Task: estimate the DFT (r2SCAN) result for Li1 O3 Zn2 in C2/c (-0.8% uniaxial strain along [010]).
Answer: lattice parameter a 5.182 angstrom, unit-cell parameter b 8.768 angstrom, unit-cell parameter c 9.738 angstrom, density ρ 5.640 g cm⁻³, average nearest-neighbor distance 2.040 angstrom and d_min(Li–first shell) 2.095 angstrom

Q: What does DFT (LDA) give for Mn1 O4 V1 in Cmcm (-3% uniaxial strain along [100])?
A: The lattice parameter a is 5.320 angstrom, the unit-cell parameter b is 8.286 angstrom, the unit-cell parameter c is 5.698 angstrom, the density ρ is 4.492 g cm⁻³, the average nearest-neighbor distance is 1.737 angstrom and the d_min(Mn–first shell) is 1.851 angstrom.

Q: What does DFT (LDA) give for Ag1 Ga1 O1 Te1 in R3m (at 4 GPa)?
A: The lattice parameter a is 3.069 angstrom, the unit-cell parameter c is 24.46 angstrom, the density ρ is 8.018 g cm⁻³, the average nearest-neighbor distance is 2.461 angstrom, the d_min(Ag–first shell) is 2.983 angstrom and the longest Ag bond length in the first coordination shell is 3.124 angstrom.

Q: What does DFT (r2SCAN) give for Mo1 N2 W1 in Pmm2 (-0.75% uniaxial strain along [100])?
A: The lattice parameter a is 2.839 angstrom, the unit-cell parameter b is 2.878 angstrom, the unit-cell parameter c is 4.973 angstrom, the density ρ is 12.58 g cm⁻³, the average nearest-neighbor distance is 2.170 angstrom and the d_min(W–first shell) is 2.156 angstrom.